{"compound": "NbW2Mo", "space_group": "F-43m", "system": "(110) surface, 11.2 Å film", "method": "r2SCAN+SOC", "work function Φ [eV]": 4.63}
{"compound": "Mg2RhAu", "space_group": "P4/mmm", "system": "(110) surface, 11.4 Å film", "method": "HISS+SOC", "work function Φ [eV]": 4.40}
{"compound": "CsLiPbSe₂", "space_group": "C2/m", "system": "(001)-oriented surface, 9.8 Å film", "method": "HSE03+SOC", "valence band maximum below the vacuum level [eV]": 4.00}
{"compound": "CaY₃Ag₄", "space_group": "P4/mmm", "system": "neutral Cᵢ, 32-atom cell, from the pure elements", "method": "r2SCAN+SOC", "remark": "doubtful: it includes the strain energy of another functional's geometry", "E_f [eV]": 0.58}